Crystal & Space group & System & Theory & Remark & Result \\
\hline
fragmentation of adsorbed SiH2I2 into adsorbed SiHI2 and one hydrogen adatom on the Si-terminated (111) face of C54 TiSi2 precovered with chlorine at an areal density of 10.3 atoms/nm² & - & simulation cell of 1.36 nm² in the surface plane & harmonic transition-state theory on RPBE//rev-vdW-DF2 & the layer has a lower arrangement that the search missed; the surface itself rearranges; counts from the reactant's rearranged layer; may include a further rebuilding of the surface; the barrier may be too low, as DFT didn't follow the whole path & common logarithm of the reaction probability per surface collision from the gas phase at 300 °C, layer blocking not included -24.8 \\
the aqueous cleavage of the Nb-N bond of NbO(OH)2-NHNbO(OH)2 (a cluster model of the oxidised surface of a nitride of Nb) by water & - & 3 further explicit waters, in pure water, hydrolysis & r2SCAN-D4/SMD//B3LYP-D4 & this method missed its lab check; the metal has fewer neighbors than in many solids, so may react far more easily than its film; the metal may hold too few waters; ωB97M-V's barriers on metals are below measured ones; forms with a further bridge, which can be much lower, were left out & activation free energy at 25 °C (largest rise from the reactants or any earlier minimum) 28.6 kJ mol⁻¹; log10(k_Eyring/s⁻¹) per bond at 25 °C in pure water 7.8 \\
bare (100) surface of TiN & - & ordered monolayer of the alkyne C20H38 (R-C≡CH → RCC* + ½ H2, R = octadecyl), molecular coverage 3.74 nm⁻², 1 per periodic cell & r2SCAN+rVV10 on rev-vdW-DF2 geometries & this kind of calculation missed its lab check; such changes were mostly too negative & coating-induced work function change 0.96 eV \\
alpha-GaN & - & iron–magnesium complex (Fe_Ga–Mg_Ga), charge 0, spin 2, about Cs symmetry, nucleus: Fe with 4 N at 1.85 to 1.93 Å, part of the defect and with the most spin & r2SCAN on HSE06 geometries & transition-metal guests' couplings missed their lab check; the orbital term is left out, and may be large & isotropic ⁵⁷Fe hyperfine coupling constant A_iso -10.4 MHz; ⁵⁷Fe dipolar hyperfine parameter A_dip (A∥ = A_iso + 2A_dip) -1.47 MHz \\
the aqueous cleavage of the Al-As bond of Al(OH)2(H2O)-AsH2 (a cluster model of AlAs) by H3PO4 & - & 3 further explicit waters, etchant at 1 mol/L, a path on which the metal first binds the new group & ωB97M-V/C-PCM//B3LYP-D4 & this method missed its lab check; the change with temperature is unreliable; the metal has fewer neighbors than in many solids, so may react far more easily than its film; the metal may hold too few waters; ωB97M-V's barriers on metals are below measured ones & decadic logarithm of the Eyring–Polanyi rate per bond in s⁻¹ at 80 °C with etchant at 1 mol dm⁻³ 4.3; decadic logarithm of the Eyring–Polanyi rate per bond in s⁻¹ at 160 °C with etchant at 1 mol dm⁻³ 5.7 \\
cubic Ta & Im-3m, no. 229 & Br randomly substituted for Ta, 6.0 defects per 100 lattice sites & DFT-PBEsol & - & rms displacement u_rms of atoms from their lattice sites 0.13 Å; maximum principal strain relative to the perfect crystal at equal volume, in any cell, ±2 percentage points 0.5 % \\
amorphous indium gallium zinc oxide with an atomic ratio of In:Ga:Zn = 3:2:1 & - & O atom (bonded to 1 In and 2 Ga; 3.47 Å from the defect) at an O vacancy (charge +2; the missing O was bonded to 1 In and 2 Ga; nearest metals In at 2.2 Å, Ga at 2.4 Å, Ga at 3.2 Å, In at 3.7 Å and Ga at 3.8 Å) & DFT (r2SCAN) & such values missed their lab check; a learned potential made the glass & oxygen-17 quadrupolar coupling C_Q 5.29 MHz; EFG asymmetry parameter η 0.39 \\
antipolar orthorhombic (Pbca) Hf0.5Zr0.5O2 with Ti on 12.5% of the cation sites & - & clamped to the polar phase's (111) plane at -2% biaxial strain, in its own lowest orientation, one quasi-random Hf14Zr14Ti4O64 cell & r2SCAN+rVV10 & - & O effective coordination number 3.4; mean O bond length 2.107 Å \\
transition state of the gas-phase ligand exchange MoH2Cp2 + Al(N(CH3)2)3 → MoH(N(CH3)2)Cp2 + AlH(N(CH3)2)2 & - & reaction path with 2S+1 = 1 & ωB97X-D3(BJ) & - & r_Mo–H (breaking bond) 2.41 Å; Mayer bond index of the breaking Mo···H bond 0.21; r_Al–N (breaking bond) 1.87 Å; Mayer bond index of the breaking Al···N bond 0.77; length of the developing molybdenum–nitrogen bond 2.89 Å; MBO of the forming Mo–N bond 0.23 \\
Sn at the coincidence interface of Ru(0001) with Ta-terminated WC-type TaN(0001) & - & substituting on the most compressed Ru site, one solute atom per 1.01 nm², matched at 16:13 surface cells, rotated by 13.9°, TaN strained by 2.2% and 2.2% & DFT (r2SCAN) & not checked against measurements; an idealized interface, with no sites tried inside the TaN & segregation energy ΔE_seg from a bulk Ru substitutional site (negative if bound) 0.27 eV \\
gas-phase ion-pair formation e⁻ + Pd(NH2)(acac) → Pd(acac)⁺ + NH2⁻ + e⁻ & - & acac: acetylacetonato & r2SCAN-D4//ωB97X-D3(BJ) & not checked against measurements & 0 K thermochemical limit for the reaction 9.05 eV \\
amorphous indium gallium zinc oxide with an atomic ratio of In:Ga:Zn = 2:3:1 & - & O atom (bonded to 2 Ga and 1 Zn; 2.89 Å from the defect) at an O vacancy (charge 0; the missing O was bonded to 2 In and 2 Ga; nearest metals Ga at 1.7 Å, In at 1.9 Å, Ga at 2.6 Å, In at 2.7 Å and Ga at 3.6 Å) & HSE06 on r2SCAN geometries & such values missed their lab check; a learned potential made the glass & oxygen-17 quadrupolar coupling C_Q 6.48 MHz \\
amorphous Ga-Zn oxide (Ga:Zn = 1:2) & - & Zn atom (bonded to 4 O; 2.87 Å from the defect) at interstitial H (charge +1; as a hydroxyl; nearest metals Ga at 2.2 Å, Ga at 2.4 Å, Zn at 2.5 Å, Zn at 2.7 Å and Zn at 2.9 Å) & LAK on r2SCAN geometries & such values missed their lab check; a learned potential made the glass & ⁶⁷Zn NMR quadrupolar coupling parameter C_Q -24.5 MHz \\
product complex (PC) for the ligand exchange GaF3(g) + BBr3(g) → GaBrF2(g) + BBr2F(g) & - & S = 0 & PW6B95-D3(BJ)//ωB97X-D3(BJ) & not checked against measurements & relative enthalpy at 298 K (vs. separated reactants) -136.8 kJ mol⁻¹ \\
amorphous In-Ga mixed oxide with a molar In-to-Ga ratio of 1:5 & - & O atom (bonded to 3 Ga; 3.67 Å from the defect) at interstitial H (charge +1; as a hydroxyl; nearest metals Ga at 2.4 Å, In at 2.6 Å, Ga at 2.7 Å, Ga at 2.9 Å and Ga at 3.0 Å) & DFT (r2SCAN) & not checked against measurements; a learned potential made the glass; without the cell's charged background, about 0.2 eV higher per unit of positive charge; with the core hole its sign may differ & initial-state chemical shift of the O 1s binding energy from its mean in the defect-free film 0.27 eV; initial-state oxygen 1s core-electron binding energy minus that of the same atom without the defect -0.07 eV \\
gaseous ZrClBr2 & - & name: dibromochlorozirconium & G0W0@ωB97X-D3(BJ)//ωB97X-D3(BJ) & not checked against measurements & ionization energy of occupied level 7, counted from the highest, degenerate levels grouped 12.7 eV; ionization energy of occupied level 8, counted from the highest, degenerate levels grouped 13.4 eV; ionization energy of occupied level 9, counted from the highest, degenerate levels grouped 23.8 eV; ionization energy of occupied level 10, counted from the highest, degenerate levels grouped 24.7 eV; ionization energy of occupied level 11, counted from the highest, degenerate levels grouped 38.0 eV; ionization energy of occupied level 12, counted from the highest, degenerate levels grouped 38.6 eV \\
amorphous In-Ga oxide (In:Ga = 2:1) & - & O atom (bonded to 2 In and 1 Ga; 2.55 Å from the defect) at an O vacancy holding one H (charge -1; as H on metal; the missing O was bonded to 1 In and 2 Ga; nearest metals Ga at 1.8 Å, Ga at 2.0 Å, In at 2.4 Å, Ga at 2.8 Å and In at 3.1 Å) & HSE06 on r2SCAN geometries & such values missed their lab check; a learned potential made the glass; it may ionize in a larger cell; metals trap two of the electrons, and in HSE06 such forms are almost never as stable as charge +1 & oxygen-17 quadrupolar coupling C_Q 4.62 MHz \\
F on O's site in amorphous In-Ga-Zn oxide (In:Ga:Zn = 2:1:3) & - & at an O site originally bonded to Zn at 1.98 Å, Zn at 2.02 Å, In at 2.07 Å, In at 2.23 Å & HISS & a learned potential made the glass; not checked against measurements; one site in one model & Fermi level, counted upwards from the conduction band minimum, at which the ion takes two electrons and parts into a neutral O vacancy and a distant ion (charge +1) 0.03 eV \\
hydroxylated m-ZrO2(-111) (4.5 bridging OH/nm²) after adsorption of 0.8 HCl/nm² & - & reaction HCl(g) → HCl(surface, split or whole), lateral cell area of 1.33 nm² & rev-vdW-DF2//r2SCAN+rVV10 & not checked against measurements; a rebuilt layer, which a real surface needn't reach & mean ΔE_rxn from zero up to this coverage -1.71 eV \\
AlH(CH3)2(ads) → Al(CH3)2(ads) + H(ads) on RuAl(100) (Al termination, Ru precoverage 22.3 nm⁻²) & - & simulation cell of 1.07 nm² in the surface plane & harmonic transition-state theory on optB88-vdW//rev-vdW-DF2 & the same calculation in rev-vdW-DF2 missed its lab check on clean surfaces' barriers; a bond is so stretched that an adsorbate may be little more than its pieces; the program warned about an electronic state; an adsorbed state may be short-lived; it may split as it lands; the layer has a lower arrangement that the search missed; the layer is metastable & log10 of the forward rate constant in s⁻¹ at 200 °C 13.0; log10 of the forward rate constant in s⁻¹ at 300 °C 13.1; log10 of the forward rate constant in s⁻¹ at 400 °C 13.1 \\
an In vacancy near the interface of Al2O3 on cation-terminated In0.5Ga0.5As(001) & - & 6.4 Å into the In0.5Ga0.5As from interface 2, the lower cation-terminated (001) face of In0.5Ga0.5As against Al2O3, at a site bonded to 4 As & hybrid DFT (HSE06) & one site in one model; the defect moves or rebonds away from this site; this method missed its lab check & Et − Ev (+1/-2), a-Al2O3 2.35 eV; conduction band minimum of amorphous Al2O3 minus the (+1/-2) charge transition level 3.09 eV \\
Si(100)(2×1)-Cl, one Cl per dimer atom, with F substituted for Cl at 3.4 nm⁻² & - & one impact of a neutral 25 eV Ar atom, normal incidence, aimed 0.1 Å from the highest Si atom, on a line passing 0.58 Å from an F 1.5 Å above the top and 0.10 Å from an Si at the top, slab at 0 K, depths below the host's highest atom, negative above it & r2SCAN molecular dynamics & one trajectory, not a mean & ΔE_pot at 343 fs 10.23 eV; ΔE_pot at 469 fs 9.27 eV \\
cubic Y2O3 & Ia-3 & N on O's site next to Si on Y's site, charge +4, C1 symmetry, local vibrational mode: the 2nd highest of 6 & HSE06 at r2SCAN's lattice & its lab check passed, but had no case like this & harmonic vibrational frequency 957 cm^-1 \\
periclase (MgO) & - & titanium–vacancy complex (Ti_Mg–V_O), lowest formation energy configuration for each q & DFT (r2SCAN) & the supercell may bias an open shell's anisotropy; not checked against measurements & minimum dE_f/dε over defect orientations for biaxial tensile strain in the (001) plane, q = -1, EF at the VBM -178 meV/%; largest (most positive) strain derivative of the formation energy among defect orientations, (001) biaxial tension, charge state -1, Fermi level at the valence band maximum -89 meV/%; minimum ∂E_form/∂ε over orientations, uniaxial tension along [110] with lateral relaxation, charge state -1, Fermi level at Ev -85 meV/%; max. dE_f/dε over orientations (uniaxial stress ∥ [110], tensile ε > 0, q = -1, EF = E_VBM) -42 meV/% \\
the reaction Ir(C2H4)2(acac)* → Ir(CH3C(O)CC(CH3)O)(C2H4)2* + H* on Ir(211) precovered with 5.5 H per nm² & - & 1.82 nm² cell, acac: acetylacetonate & optB88-vdW//rev-vdW-DF2 & the same calculation in rev-vdW-DF2 missed its lab check on clean surfaces' barriers & activation barrier relative to the adsorbed reactant 1.14 eV; apparent activation energy relative to the gas-phase reactant -0.84 eV; TS energy shift, covered minus clean surface, gas-referenced 1.46 eV \\
the aqueous cleavage of the Si-N bond of Si(NHSiH3)(OH)2-NHSiH3 (a cluster model of silicon nitride) by H3PO4 with H3O⁺ & - & 3 further explicit waters, etchant at 1 mol/L, its parts already together, associative path & r2SCAN-D4/SMD//B3LYP-D4 & this method missed its lab check; the change with temperature is unreliable; ωB97M-V's Si-N barriers are far below those from measured etch rates & lg(k/s⁻¹) per bond from Eyring theory at 80 °C and c(preassociated etchant) = 1 mol/L 6.8; lg(k/s⁻¹) per bond from Eyring theory at 160 °C and c(preassociated etchant) = 1 mol/L 5.8 \\
hexagonal MoC & P-6m2, no. 187 & chromium at an interstitial site (Cr_i) & DFT (r2SCAN) & - & partial charge on chromium from Bader analysis 0.40 e; Cr magnetic moment 0 Bohr magnetons; defect relaxation volume 13.2 Å^3; minimum Cr-C distance 2.14 Å; minimum Cr-Mo distance 2.25 Å \\
α-cristobalite SiO2(101) with 4.9 single silanols per nm² & - & band of the C-C stretch of CH3 bonded to C (mixed with the skeletal bend at C bonded to three C and Hf; 2 modes per cell) at the reacting site after the step O-H* + Hf(MeCp)2Me(OMe) → O-Hf(MeCp)2Me* + MeOH, 1.6 nm² cell & rev-vdW-DF2 & the product may have lower forms & average length of the bonds undergoing the stretching vibration 1.501 Å \\
a shorted capacitor of polar (Pca21) Hf0.5Zr0.5O2 (001) between Si-ended CoSi2(001) electrodes & - & 8 cation planes thick, ordered alloy, fluorite-type CoSi2 strained to fit the film, abrupt single-domain model, polarization counted from cubic fluorite, with 1/2 N added for each outermost cation at its top interface, polarized away from the top interface & r2SCAN+rVV10 & not checked against measurements & mean out-of-plane polar cation–anion displacement δz in the bulk crystal 0.29 Å \\
NbB2 & P6/mmm & Ni migration by the vacancy mechanism, on Nb's site, paired with a vacancy of Nb & optB86b-vdW on r2SCAN geometries & the same calculation in r2SCAN missed its lab check & diffusion activation energy at constant vacancy concentration 4.67 eV \\
dissociation of aqueous [Hf(C3H2O4)(H2O)6]²⁺ into [Hf(C3H2O4)(OH)(H2O)5]⁺ and H⁺ & - & ligand, in any protonation state: malonate & r2SCAN-D4/SMD//B3LYP-D4 with 12 explicit outer waters & the same calculation in ωB97M-V/SMD missed its lab check; the method's mean absolute error on like measurements is 2.6 log units & pKa (25 °C) 1.4 \\
amorphous In-Zn mixed oxide with a molar In-to-Zn ratio of 2:1 & - & O atom (neighbours Zn at 1.98 Å (which has 3 O), Zn at 2.09 Å (5 O), In at 2.20 Å (6 O), In at 2.23 Å (5 O); 2.45 Å from the defect) at an O vacancy (charge 0; the missing O was bonded to 3 In and 1 Zn; nearest metals In at 1.7 Å, Zn at 1.8 Å, In at 2.2 Å, In at 3.0 Å and In at 3.3 Å), broadening of 1 eV, energy axis shifted so the ZnO peak matches experiment & r2SCAN with a full core hole & not checked against measurements; a learned potential made the glass; it may ionize in a larger cell & O K-edge XANES peak height (absolute cross section, peak 1 of 3) 0.79 Mb; σ_abs at O K-edge peak 2 of 3 0.85 Mb; O K-edge absorption cross section at the 3rd of 3 peaks 0.84 Mb \\